{"formula": "β-MoSi2", "case": "interstitial iron (Fe_i)", "xc": "DFT-HSE06", "remark": "an unsure finite-size correction; a lower state may be missing; this method missed its lab check on levels", "zero-phonon energy for electron capture at a centre of charge -1 [eV]": 0.32, "Franck-Condon shift dFC for capture of an electron by a center of charge -1 [eV]": 0.14, "average phonon energy for electron capture in charge state -1 [meV]": 52, "lower-bound Huang-Rhys factor for capture of an electron by the defect with charge -1": 2.8, "classical barrier for nonradiative electron capture in the -1 charge state [eV]": 0.05}
{"formula": "Si2CN4", "sg": "Aea2, no. 41", "case": "phosphorus-for-carbon substitution (PC)", "xc": "DD-RSH-CAM", "remark": "this method missed its lab check on levels", "zero-phonon energy for electron capture at a centre of charge 0 [eV]": 4.25, "Franck-Condon shift dFC for capture of an electron by a center of charge 0 [eV]": 0.95, "average phonon energy for electron capture in charge state 0 [meV]": 101, "lower-bound Huang-Rhys factor for capture of an electron by the defect with charge 0": 9.5, "classical barrier for nonradiative electron capture in the 0 charge state [eV]": 2.85, "emission peak energy for radiative electron capture in charge state 0 [eV]": 3.30}
{"formula": "wurtzite AlN", "sg": "P6_3mc, no. 186", "case": "gold-for-aluminum substitution (AuAl)", "xc": "DD-RSH-CAM", "ZPL (h⁺ capture at q = -2) [eV]": 3.30, "Franck–Condon relaxation energy on hole trapping by the -2 charge state [eV]": 0.64, "mean phonon energy ħω for hole capture at q = -2 [meV]": 73, "lower bound on the electron–phonon coupling strength (Huang–Rhys S) for hole capture at defect charge -2": 8.8, "classical barrier for nonradiative hole capture in charge state -2 [eV]": 2.75, "vertical emission energy for radiative hole capture by the -2 state [eV]": 2.66}
{"formula": "MgAl2O4 spinel", "sg": "Fd-3m, no. 227", "case": "hafnium-for-magnesium substitution (HfMg)", "xc": "r2SCAN with HSE06 band edges", "ZPL (h⁺ capture at q = +1) [eV]": 5.91, "Franck–Condon relaxation energy on hole trapping by the +1 charge state [eV]": 1.61, "mean phonon energy ħω for hole capture at q = +1 [meV]": 72, "lower bound on the electron–phonon coupling strength (Huang–Rhys S) for hole capture at defect charge +1": 22.4, "classical barrier for nonradiative hole capture in charge state +1 [eV]": 2.87, "FWHM at 300 K of the luminescence from hole capture by a centre of charge +1 [eV]": 0.85}
{"formula": "ZnInGaO4", "sg": "R3m", "case": "Pb on Ga's site", "xc": "DD-RSH-CAM", "remark": "a lower state may be missing; a charge may not be stable; this method missed its lab check on levels", "ZPL (h⁺ capture at q = 0) [eV]": 3.75, "Franck–Condon relaxation energy on hole trapping by the 0 charge state [eV]": 1.00, "mean phonon energy ħω for hole capture at q = 0 [meV]": 73, "lower bound on the electron–phonon coupling strength (Huang–Rhys S) for hole capture at defect charge 0": 13.8, "classical barrier for nonradiative hole capture in charge state 0 [eV]": 1.88, "vertical emission energy for radiative hole capture by the 0 state [eV]": 2.74}
{"formula": "α-AlF3", "sg": "R-3c", "case": "interstitial Zn", "xc": "r2SCAN with HSE06 band edges", "remark": "a lower state may be missing; an unsure finite-size correction", "ZPL (h⁺ capture at q = +1) [eV]": 6.38, "Franck–Condon relaxation energy on hole trapping by the +1 charge state [eV]": 2.00, "mean phonon energy ħω for hole capture at q = +1 [meV]": 59, "lower bound on the electron–phonon coupling strength (Huang–Rhys S) for hole capture at defect charge +1": 34.1, "classical barrier for nonradiative hole capture in charge state +1 [eV]": 2.40, "FWHM at 300 K of the luminescence from hole capture by a centre of charge +1 [eV]": 0.89}
{"formula": "Pb2ZrTiO6", "sg": "R3m", "case": "vanadium (V, which isn't a vacancy) on Zr's site", "xc": "DD-RSH-CAM", "remark": "this method missed its lab check on levels", "zero-phonon energy for electron capture at a centre of charge 0 [eV]": 2.30, "Franck-Condon shift dFC for capture of an electron by a center of charge 0 [eV]": 1.60, "average phonon energy for electron capture in charge state 0 [meV]": 81, "classical barrier for nonradiative electron capture in the 0 charge state [eV]": 0.07}
{"formula": "ordered inverse spinel Zn2SnO4", "sg": "P4_122, no. 91", "case": "bismuth-for-zinc substitution (BiZn), 4c site, 4-fold coordinated by oxygen, average site–O distance 1.99 Å", "xc": "r2SCAN with HSE06 band edges", "zero-phonon energy for electron capture at a centre of charge +2 [eV]": 2.45, "Franck-Condon shift dFC for capture of an electron by a center of charge +2 [eV]": 0.58, "average phonon energy for electron capture in charge state +2 [meV]": 75, "lower-bound Huang-Rhys factor for capture of an electron by the defect with charge +2": 7.7, "classical barrier for nonradiative electron capture in the +2 charge state [eV]": 1.52, "emission FWHM at 300 K for electron capture in charge state +2 [eV]": 0.52}
{"formula": "ZnTe", "sg": "F-43m", "case": "interstitial Al", "xc": "r2SCAN+rVV10 with HSE06 band edges", "remark": "a lower state may be missing; the guest may have taken a host atom's site", "zero-phonon energy for electron capture at a centre of charge +2 [eV]": 1.75, "Franck-Condon shift dFC for capture of an electron by a center of charge +2 [eV]": 0.29, "average phonon energy for electron capture in charge state +2 [meV]": 23, "lower-bound Huang-Rhys factor for capture of an electron by the defect with charge +2": 12.4, "classical barrier for nonradiative electron capture in the +2 charge state [eV]": 1.87, "emission FWHM at 300 K for electron capture in charge state +2 [eV]": 0.30}
{"formula": "zinc-blende BN", "case": "nickel-for-boron substitution (NiB)", "xc": "DFT-HSE06", "remark": "this method missed its lab check on levels", "zero-phonon energy for electron capture at a centre of charge 0 [eV]": 3.05, "Franck-Condon shift dFC for capture of an electron by a center of charge 0 [eV]": 0.48, "average phonon energy for electron capture in charge state 0 [meV]": 128, "lower-bound Huang-Rhys factor for capture of an electron by the defect with charge 0": 3.7, "classical barrier for nonradiative electron capture in the 0 charge state [eV]": 3.44, "emission peak energy for radiative electron capture in charge state 0 [eV]": 2.57}
{"formula": "As2Se3", "sg": "C2/m, no. 12", "case": "ruthenium-for-arsenic substitution (RuAs), Wyckoff letter i, multiplicity 4, bonded to 6 Se, mean bond length 2.68 Å", "xc": "DD-RSH-CAM", "remark": "may be too deep; this method missed its lab check on levels", "ZPL (h⁺ capture at q = -1) [eV]": 0.57, "Franck–Condon relaxation energy on hole trapping by the -1 charge state [eV]": 0.12, "vertical emission energy for radiative hole capture by the -1 state [eV]": 0.45, "FWHM at 300 K of the luminescence from hole capture by a centre of charge -1 [eV]": 0.19}
{"formula": "wurtzite CdS", "sg": "P6_3mc, no. 186", "case": "copper-for-cadmium substitution (CuCd)", "xc": "r2SCAN+rVV10 with HSE06 band edges + a polaron self-interaction correction", "remark": "this method missed its lab check on levels", "zero-phonon energy for electron capture at a centre of charge 0 [eV]": 0.80, "Franck-Condon shift dFC for capture of an electron by a center of charge 0 [eV]": 0.19, "average phonon energy for electron capture in charge state 0 [meV]": 22, "lower-bound Huang-Rhys factor for capture of an electron by the defect with charge 0": 8.8, "classical barrier for nonradiative electron capture in the 0 charge state [eV]": 0.49, "emission FWHM at 300 K for electron capture in charge state 0 [eV]": 0.24}
{"formula": "rutile MgF2", "sg": "P42/mnm", "case": "C on F's site", "xc": "DD-RSH-CAM", "zero-phonon energy for electron capture at a centre of charge +3 [eV]": 7.61, "Franck-Condon shift dFC for capture of an electron by a center of charge +3 [eV]": 2.58, "average phonon energy for electron capture in charge state +3 [meV]": 96, "classical barrier for nonradiative electron capture in the +3 charge state [eV]": 2.44, "emission peak energy for radiative electron capture in charge state +3 [eV]": 5.02, "emission FWHM at 300 K for electron capture in charge state +3 [eV]": 1.20}
{"formula": "alpha-Si3N4", "sg": "P31c, no. 159", "case": "carbon-for-nitrogen substitution (CN), at the 2a Wyckoff position with 3 Si nearest neighbours, average distance 1.73 Å", "xc": "DFT-HSE06", "remark": "not checked against measurements", "zero-phonon energy for electron capture at a centre of charge 0 [eV]": 3.59, "Franck-Condon shift dFC for capture of an electron by a center of charge 0 [eV]": 0.94, "average phonon energy for electron capture in charge state 0 [meV]": 93, "lower-bound Huang-Rhys factor for capture of an electron by the defect with charge 0": 10.1, "classical barrier for nonradiative electron capture in the 0 charge state [eV]": 1.86, "emission peak energy for radiative electron capture in charge state 0 [eV]": 2.65}
{"formula": "2H-WS2", "sg": "P6_3/mmc, no. 194", "case": "palladium-for-tungsten substitution (PdW)", "xc": "r2SCAN+rVV10 with HSE06 band edges", "zero-phonon energy for electron capture at a centre of charge 0 [eV]": 0.85}
{"formula": "3C-SiC", "sg": "F-43m, no. 216", "case": "interstitial titanium (Ti_i)", "xc": "DFT-HSE06", "remark": "a lower state may be missing; this method missed its lab check on levels", "ZPL (h⁺ capture at q = +2) [eV]": 1.20, "Franck–Condon relaxation energy on hole trapping by the +2 charge state [eV]": 0.24, "mean phonon energy ħω for hole capture at q = +2 [meV]": 94, "lower bound on the electron–phonon coupling strength (Huang–Rhys S) for hole capture at defect charge +2": 2.5, "classical barrier for nonradiative hole capture in charge state +2 [eV]": 0.97, "vertical emission energy for radiative hole capture by the +2 state [eV]": 0.96}
{"formula": "cuprite Cu2O", "case": "phosphorus-for-copper substitution (PCu)", "xc": "r2SCAN with HSE06 band edges", "zero-phonon energy for electron capture at a centre of charge +2 [eV]": 1.67, "Franck-Condon shift dFC for capture of an electron by a center of charge +2 [eV]": 0.09, "emission FWHM at 300 K for electron capture in charge state +2 [eV]": 0.16}
{"formula": "GeSi3", "sg": "P-4m2", "case": "Rh on Si's site, an ordered alloy, on the 1c site with 4 Si neighbours at a mean 2.36 Å", "xc": "DD-RSH-CAM", "remark": "a charge may not be stable; this method missed its lab check on levels", "zero-phonon energy for electron capture at a centre of charge +1 [eV]": 0.46}
{"formula": "periclase (MgO)", "case": "tin-for-magnesium substitution (SnMg)", "xc": "r2SCAN with HSE06 band edges", "ZPL (h⁺ capture at q = 0) [eV]": 4.36, "Franck–Condon relaxation energy on hole trapping by the 0 charge state [eV]": 1.21, "mean phonon energy ħω for hole capture at q = 0 [meV]": 76, "lower bound on the electron–phonon coupling strength (Huang–Rhys S) for hole capture at defect charge 0": 15.9, "classical barrier for nonradiative hole capture in charge state 0 [eV]": 2.05, "FWHM at 300 K of the luminescence from hole capture by a centre of charge 0 [eV]": 0.75}
{"formula": "rhombohedral BaTiO3", "sg": "R3m, no. 160", "case": "carbon-for-barium substitution (CBa)", "xc": "DD-RSH-CAM", "remark": "not converged with the cell's size", "ZPL (h⁺ capture at q = +1) [eV]": 3.75, "Franck–Condon relaxation energy on hole trapping by the +1 charge state [eV]": 1.17, "mean phonon energy ħω for hole capture at q = +1 [meV]": 85, "lower bound on the electron–phonon coupling strength (Huang–Rhys S) for hole capture at defect charge +1": 13.8, "classical barrier for nonradiative hole capture in charge state +1 [eV]": 1.41, "vertical emission energy for radiative hole capture by the +1 state [eV]": 2.57}
{"formula": "GaAl7N8", "sg": "Cm", "case": "Pt on Al's site, an ordered alloy, on the 2a site with 4 N neighbours at a mean 1.90 Å", "xc": "DD-RSH-CAM", "ZPL (h⁺ capture at q = -1) [eV]": 3.33, "Franck–Condon relaxation energy on hole trapping by the -1 charge state [eV]": 0.74, "mean phonon energy ħω for hole capture at q = -1 [meV]": 65, "lower bound on the electron–phonon coupling strength (Huang–Rhys S) for hole capture at defect charge -1": 11.5, "classical barrier for nonradiative hole capture in charge state -1 [eV]": 2.25, "vertical emission energy for radiative hole capture by the -1 state [eV]": 2.58}
{"formula": "indium aluminum nitride InAl7N8", "sg": "Cm, no. 8", "case": "antimony-for-indium substitution (SbIn), atomically ordered alloy", "xc": "DFT-HSE06", "remark": "a charge may not be stable", "ZPL (h⁺ capture at q = +1) [eV]": 3.20, "Franck–Condon relaxation energy on hole trapping by the +1 charge state [eV]": 1.10, "mean phonon energy ħω for hole capture at q = +1 [meV]": 73, "lower bound on the electron–phonon coupling strength (Huang–Rhys S) for hole capture at defect charge +1": 15.0, "classical barrier for nonradiative hole capture in charge state +1 [eV]": 1.01, "vertical emission energy for radiative hole capture by the +1 state [eV]": 2.10}
{"formula": "corundum-type Ga2O3", "case": "interstitial cobalt (Co_i)", "xc": "r2SCAN with HSE06 band edges", "remark": "a lower state may be missing", "ZPL (h⁺ capture at q = +1) [eV]": 3.36, "Franck–Condon relaxation energy on hole trapping by the +1 charge state [eV]": 0.95, "mean phonon energy ħω for hole capture at q = +1 [meV]": 64, "lower bound on the electron–phonon coupling strength (Huang–Rhys S) for hole capture at defect charge +1": 14.8, "classical barrier for nonradiative hole capture in charge state +1 [eV]": 1.52, "FWHM at 300 K of the luminescence from hole capture by a centre of charge +1 [eV]": 0.63}
{"formula": "anatase TiO2", "sg": "I41/amd", "case": "C on O's site", "xc": "r2SCAN with HSE06 band edges", "ZPL (h⁺ capture at q = -2) [eV]": 2.65, "Franck–Condon relaxation energy on hole trapping by the -2 charge state [eV]": 0.72, "mean phonon energy ħω for hole capture at q = -2 [meV]": 75, "lower bound on the electron–phonon coupling strength (Huang–Rhys S) for hole capture at defect charge -2": 9.6, "classical barrier for nonradiative hole capture in charge state -2 [eV]": 1.29, "FWHM at 300 K of the luminescence from hole capture by a centre of charge -2 [eV]": 0.58}